First-principles data

[DFT-HSE06] beryllium diphosphide in P4_12_12, magnesium substituting for beryllium, 1 in 16: computed largest spacing between adjacent energy levels near the Fermi level = 1.812 eV, computed E_gap (HOMO-LUMO) = 1.812 eV
[BEEF-vdW] Zn2AuMg3(110) slab in P4/mmm, 7.0 Å film (remark: doubtful): electronic density of states near the Fermi level (within about 0.2 eV) = 0.453 states/eV per atom
[revPBE0] chalcopyrite copper gallium disulfide in I-42d, rhodium substituting for copper, 1 in 8 (remark: doubtful: the run may have ended in a false, metastable or unconverged electronic or spin state): computed largest spacing between adjacent energy levels near the Fermi level = 0.774 eV, computed E_gap (HOMO-LUMO) = 0.000 eV; vs observed: undoped CuGaS2 (chalcopyrite, I-42d): band gap = 2.38 eV (298 K)
[DFT-PBEsol] CaPtPdGa5 in Imm2, (100) surface, 9.8 Å film: WF = 4.06 eV
[HSE06+D3(BJ)] WMoNbTaSe8 in Pm (remark: doubtful: it includes the strain energy of another functional's geometry): mixing energy relative to Nb2MoWSe8 and Ta2MoWSe8 in the Pm structure = -2.572 meV atom⁻¹
[DFT-r2SCAN] PbHg3Te4 in Pm-3m: computed VBM–CBM gap = 0.00 eV
[DFT-r2SCAN] Sr4TiCoO8 in Cmmm (remark: doubtful: the average over energy may be far from the value at the Fermi level itself, and can even change the other way): electronic density of states near the Fermi level (within about 0.4 eV) = 0.277 states/eV per atom
[DFT-PBEsol] Ni8Sb(110) slab in I4/mmm, 10.6 Å film: mean nearest-neighbour distance = 2.423 Å, separation of the film's two opposite outermost atomic planes = 8.879 Å, minimum interatomic distance = 2.382 Å
[r2SCAN+rVV10] Bi2Se2Te in R3m, sheet, 1 layer (remark: doubtful): electron affinity (EA) = 4.46 eV
[r2SCAN+rVV10] PdNiF6 in R-3: mean atomic volume = 11.3 Å³/atom
[PET-MAD-S 1.6 (machine-learned potential)] In6PAs2Sb3 in P3m1, tellurium substituting for arsenic (site 2 of 2), 1 in 6: energy of substitution = -0.18 eV
[DFT-PBEsol] tantalum diboride in I4_1/amd (remark: without LO-TO splitting): highest-frequency Γ mode without LO–TO splitting = 808 cm-1
[DFT-HSE06] MoMgF6 in P-31c, vanadium substituting for molybdenum, 1 in 6 (remark: doubtful): computed largest spacing between adjacent energy levels near the Fermi level = 1.738 eV
[DFT-PBEsol] USn3 in P4/mmm, neutral Sn vacancy (site 1 of 2), 32-atom cell: avg. 1NN radial relaxation around the defect (+ outward, − inward) = -0.055 Å, largest displacement of a host atom = 0.127 Å
[MACE-MPA-0 (machine-learned potential)] AlCa3O in Pm-3m, sodium substituting for calcium, 1 in 24: energy of substitution = 1.02 eV
[DFT-r2SCAN] Cd6S5Se in P2/m, tellurium substituting for selenium, 1 in 4: energy of substitution = 0.91 eV
[optPBE-vdW] Mo4WN5 in P-6m2, oxygen substituting for nitrogen (site 3 of 3), 1 in 20: electronic density of states near the Fermi level (within about 0.4 eV) = 0.547 states/eV per atom
[DFT-r2SCAN] Hf3ZrFe4 in P4/mmm, (110) surface, 8.8 Å film (remark: doubtful): electronic density of states near the Fermi level (within about 0.2 eV) = 0.823 states/eV per atom
[DFT-r2SCAN] HfSSe in C2/m, sheet, 3 layers: electron effective mass = 0.38 m_0
[r2SCAN+SOC] Nb2Mn3Pt in R-3m, Au substituting for Pt, 1 in 4: electronic density of states near the Fermi level (within about 0.4 eV) = 0.978 states/eV per atom
[DFT-HSE06] Ru3Nb2Y(110) slab in P4/mmm, 4.4 Å film: WF = 3.95 eV
[DFT-r2SCAN] Zn2AgSc(110) slab in Fm-3m, 4.5 Å film: mean nearest-neighbour distance = 2.768 Å, separation of the film's two opposite outermost atomic planes = 2.991 Å, minimum interatomic distance = 2.755 Å
[DFT (LDA)] Mg5S4Se in I4/mmm: elastic constant C13 = 41.15 GPa, elastic constant C33 = 157.1 GPa, elastic constant C44 = 54.08 GPa, νH = 0.217, aggregate compressional wave velocity VP = 7.004 km/s, transverse wave speed cT in a polycrystalline solid = 4.210 km/s
[TASK] HoVO4 in I41/amd, (100) surface, 7.1 Å film: electron affinity (EA) = 4.68 eV
[DFT-r2SCAN] Hg3Zn2Se2Te3 in Cm: formation energy per atom = -0.38 eV per atom
[GAM] Al8CuPtIr2 in P422, iron substituting for copper, 1 in 4: electronic density of states near the Fermi level (within about 0.4 eV) = 0.442 states/eV per atom
[DFT-HSE06] hexagonal cobalt monosulfide(10-10) slab, 8.6 Å film: computed VBM–CBM gap = 0.00 eV
[PET-OMat-S (machine-learned potential)] Pd3RhCa2Ge4 in P-4m2: G_VRH = 26.37 GPa, modulus of elasticity (Hill average) = 72.16 GPa, elastic constant C11 = 114.6 GPa, elastic constant C12 = 64.01 GPa, elastic constant C13 = 87.95 GPa, elastic constant C33 = 133.2 GPa
[HSE03] Pt4IrMg5 in P4/mmm (remark: doubtful): electronic density of states near the Fermi level (within about 0.4 eV) = 0.281 states/eV per atom
[DFT-PBEsol] Pd2TeSe2S in P2_1: a-axis length = 5.983 Å, cell length b = 5.853 Å, c-axis length = 7.191 Å, mass density = 6.998 g/cm3, mean nearest-neighbour distance = 2.394 Å, ∠(a, c) of the conventional cell = 91.35 °
[r2SCAN+SOC] AuCu5Pt4Ba2 in Cmmm: mean atomic volume = 18.3 Å³/atom
[r2SCAN+rVV10] MoW3S2Te6 in Pmm2, scandium substituting for tungsten (site 3 of 3), 1 in 6: a-axis length = 3.443 Å, cell length b = 14.28 Å, c-axis length = 5.970 Å, average nearest-neighbor distance at the 6-coordinate dopant site = 2.859 Å, relative change in volume per atom = 2.458 %